Simulation summary

* adsorbate-free amorphous Al2O3, one impact of a neutral 50 eV Ar atom, normal incidence, aim offset 0.1 Å from the highest Al atom, miss distances 0.10 Å from Al 0.5 Å under the top and 1.69 Å from O at the top, slab 0 K, depth below the host's highest atom, negative above: r²SCAN molecular dynamics (remark: one trajectory, not a mean; a learned potential made the glass) kinetic energy of the impinging particle at a simulation time of 0.8 fs 50.03 eV, kinetic energy of the impinging particle at a simulation time of 5 fs 50.03 eV, kinetic energy of the impinging particle at a simulation time of 9.2 fs 49.78 eV, kinetic energy of the impinging particle at a simulation time of 13.4 fs 47.43 eV, kinetic energy of the impinging particle at a simulation time of 18.6 fs 20.56 eV, kinetic energy of the impinging particle at a simulation time of 19.5 fs 13.12 eV
* amorphous Al2O3 on amorphous InGa3Zn2O8, interstitial O (charge -2; 0.8 Å into the amorphous InGa3Zn2O8 from the interface; nearest its centre are O at 0.0 Å, Al at 1.8 Å and Ga at 2.0 Å) in a stack: PBEsol on HSE06 geometries (remark: atoms' shifts narrowly missed their lab check; one small model of the interface; includes a wider rearrangement of the stack; atoms move off their sites) defect-induced O 1s core-level binding energy shift (initial-state approximation, single atom at 2.8 Å from the defect centre, higher-valued of 2 groups there) -0.22 eV, initial-state O 1s BE shift due to the defect for the atom with the lower of 2 distinct values 2.9 Å from its center -0.95 eV, defect-induced O 1s core-level binding energy shift (initial-state approximation, single atom at 2.9 Å from the defect centre, higher-valued of 2 groups there) -0.31 eV, Ga 2p ΔBE due to the defect (initial state, single atom, r = 3.0 Å from the defect centre) -0.50 eV, Al 2p ΔBE due to the defect (initial state, single atom, r = 3.0 Å from the defect centre) -0.32 eV, initial-state O 1s BE shift due to the defect for the atom with the lower of 2 distinct values 3.0 Å from its center -0.51 eV
* reaction Co(tmeda)Cl2* → CoCl2* + tmeda* on Co/Si-terminated CoSi(100) precovered with 5.1 CH3 per nm², 1.56 nm² cell, tmeda: tetramethylethylenediamine: harmonic transition-state theory on rev-vdW-DF2 (remark: this method missed its lab check on clean surfaces' barriers; no saddle was found on the path; may be too fast, as any rise to the separated fragments isn't counted) log10 of the forward rate coefficient in s⁻¹ at 200 °C 11.1, log10 of the forward rate coefficient in s⁻¹ at 300 °C 11.7, log10 of the forward rate coefficient in s⁻¹ at 400 °C 12.2, log₁₀ of the reaction probability per gas-surface collision at 300 °C, without blocking by the layer 0.0
* amorphous InGaZnO_x (In/Ga/Zn molar ratio 5/1/3), O atom (bonded to 1 In, 1 Ga and 1 Zn; 3.99 Å from the defect) at interstitial H (charge +1; as a hydroxyl; nearest metals Zn at 2.3 Å, Zn at 2.4 Å, Zn at 2.6 Å, In at 2.8 Å and Zn at 3.0 Å): DFT-r2SCAN (remark: such values missed their lab check; a learned potential made the glass) ¹⁷O quadrupole coupling constant (C_Q) 5.77 MHz, ηQ 0.12